First-principles data

Compound; Symmetry; Functional; Result
MoMg₂O₄Br₂; P4₂/mmc; GGA-PBE; "volumetric mass density 1.61 g cm⁻³; energy above the lowest-energy combination of other phases 27 meV per atom; E_coh per atom 4.75 eV per atom"
shandite-type Pb₂Rh₃Se₂; -; r²SCAN; V/N 20.1 Å3/atom
CoNiPt6; Fm-3m; r²SCAN; "volumetric mass density 18.57 g cm⁻³; E_coh per atom 5.54 eV per atom; total DOS at the Fermi energy 1.02 per eV per atom"
FeP₂O₇; P2₁; r2SCAN+U; V/N 13.6 Å3/atom